Calculated properties

Calculations on the (110) face of Ba-Au-Bi compound Ba₈AuBi₅ [I-4, no. 82] with r2SCAN+rVV10 yield a specific surface energy of 0.6 J/m2.
With DFT (r2SCAN), we obtain for the (101) face of Ba-Ag-Sn compound BaAg₂Sn₂ [I4/mmm, no. 139] a work function φ of 2.7 eV.
Calculations on the (111) face of NbMoB (niobium molybdenum boride) [Cmcm, no. 63] with DFT (r2SCAN) yield a specific surface energy of 3.0 J/m2.
Calculations on Cu2 Si1 Te3 [Cc, no. 9] with Boltzmann equation in r2SCAN yield a κph anisotropy ratio (max/min, 300 K, r2SCAN-BTE) of 1.06, a κ_lat along the lowest-conductivity axis (T = 300 K, BTE, r²SCAN) of 6.09 W/mK, a ⟨Γ/ω⟩ (phonon BTE, r2SCAN, 300 K) of 1.28 %, a mean κ_lat at room temperature obtained by solving the phonon Boltzmann equation with r2SCAN force constants of 6.23 W/mK and a mean phonon thermal conductivity κph at room temperature and 20 nm grain size calculated with the r2SCAN functional of 1.54 W/mK.
Calculations on Al1 As1 S1 Zn1 [R3m, no. 160] with strained cells' levels (r2SCAN, without spin-orbit coupling) yield a deformation potential constant for holes of 3.8 eV.
Calculations on B-Nb2O5 [C2/c] with DFT (r2SCAN) yield a B0 of 122 GPa.
Calculations on chalcopyrite AgInS2 [I-42d] with r2SCAN+rVV10 yield a formation enthalpy of -0.6 eV atom⁻¹.
Calculations on Co₄Ga₃Ge (cobalt gallium germanide) [R3, no. 146] with DFT (r2SCAN) yield a second-highest principal plasma energy divided by the highest of 0.98, a solar-weighted absorptance of a planar surface of 47 %, a visible light transmission (VLT) at 200 nm film thickness of 0.00 %, a −ε′/ε″ (555 nm) of 0.04, an optical reflectance for 555 nm light of 52 % and a reflectance contrast between polarisations at 555 nm of 2 points.
Calculations on the Co-Nb-Ga compound Co₂NbGa [F-43m, no. 216] with DFT (r2SCAN) yield a net spin moment of 0.0 Bohr magnetons per atom. Measurements on Co2NbGa (Fm-3m) find a saturation moment per atom of 0.347 μB (at 4.2 or 5 K).
With DFT (r2SCAN), we obtain for Au4GeO4 [P42/n] a highest principal lattice thermal conductivity (LTC) at room temperature from an r2SCAN phonon BTE calculation of 2.46 W/mK.
Calculations on Sr₂Ga₂O₅ (strontium gallium oxide) [Pbca, no. 61] with Boltzmann equation in r2SCAN yield a relative coherence contribution to the lattice thermal conductivity at room temperature (BTE, r2SCAN) of 24.04 % and a ⟨Γ/ω⟩ (phonon BTE, r2SCAN, 300 K) of 3.12 %.
With DFT (r2SCAN), we obtain for the Sc-Ni-Al compound Sc₃Ni₂Al₄ [P-6, no. 174] a volume per atom of 17 Å³/atom.
With HSE06+D3, we obtain for LiAsO3 [R3c] (no spin) a calculated min. direct gap of 3.94 eV and a ρ of 5.26 g/cm^3. As measured, LiAsO3 (C2/c) has a density of 3.66 g/cm³ (single crystal, pycnometry).
Calculations on CaCu5-type SrCu₅(20-21) with r2SCAN+rVV10 yield a work function φ of 3.3 eV.
With HSE06+D3, we obtain for In1 S4 Sb1 [P2/m, no. 10] (temperature: 300) a phonon thermal conductivity along c at room temperature from Boltzmann transport calculations with the HSE06 hybrid functional of 2.39 W/mK.
With r2SCAN+U, we obtain for B4 Cu1 O7 [Cmcm, no. 63] a phonon mean free path at 50% cumulative lattice thermal conductivity at room temperature (BTE, r2SCAN+U) of 124.9 nm and a relative weight of four-phonon processes in the scattering of heat-conducting phonons at room temperature (r2SCAN+U Boltzmann transport) of 3.8 %.
Calculations on the Nb-Pd-Ag compound NbPd₅Ag₂ [I4/mmm, no. 139] with r2SCAN with the coupling to phonons yield an electronic specific heat coefficient γ calculated with r2SCAN of 6.44 mJ/(mol K²).
Calculations on Ba₅Nb₄O₁₅ (barium niobium oxide) [P-3m1, no. 164] with r2SCAN+rVV10 yield a formation enthalpy of -3.3 eV atom⁻¹.
Calculations on the (10-10) face of BiInTe (bismuth indium telluride) [P-3m1, no. 164] with DFT (r2SCAN) (remark: perhaps lowered by a distortion) yield a specific surface energy of 0.4 J/m2.
Calculations on Gd1 N1 O4 [P-42₁m, no. 113] (wavelength: 193) with HSE06 with independent particles yield an α at 193 nm based on the HSE06 electronic structure of 18.70 per μm, an ε∞ (HSE06-IPA) of 2.88 and an Abbe number from the HSE06 band structure of 41.4.
Calculations on YTa₃O₉ (yttrium tantalum oxide) [P2₁/m, no. 11] with a calculation of effective masses (r2SCAN on HSE06's structure, without spin-orbit coupling) yield a splitting between the spin-up and spin-down valence band maxima of 0.00 eV.
With DFT (r2SCAN), we obtain for the Cr-Ga compound CrGa₂ [C2/c, no. 15] a net spin moment of 0.0 Bohr magnetons per atom.
Calculations on As1 Li1 Ni1 O4 [Imma, no. 74] with r2SCAN+U yield a maximum magnetic moment on an individual atom of 1.70 Bohr magnetons, a saturation magnetic polarisation Js of 0.00 T and an energy of the lowest non-ferromagnetic order relative to the ferromagnetic state of -11 meV per magnetic atom.
Calculations on Nb2 P1 Rb1 Se10 [Pc, no. 7] with HSEsol yield a high-frequency dielectric constant of 6.15, a frequency of the lowest Γ-point optical mode of 19 cm-1 and a highest zone-centre vibrational frequency including the LO shift of 500 cm-1.